DFT-HSE06 predicts that the Al-F pair (AlSi–FO) in alpha-quartz silica (charge -1, spin 1/2, about C1 symmetry, nucleus: O with 2 Si at 1.60 to 1.63 Å, 1.63 Å from the atom with the most spin) (remark: this charge is never the stable one) has an isotropic hyperfine interaction with the oxygen-17 nucleus of -41.9 MHz, a ¹⁷O dipolar hyperfine coupling T (A∥ = a_iso + 2T) of -5.06 MHz, a ¹⁷O NQCC of -5.47 MHz, an EFG asymmetry parameter η of 0.19, a net spin within the atom's Voronoi cell of 0.033 electrons and a s-orbital spin population in the atom's PAW sphere of 0.005 electrons.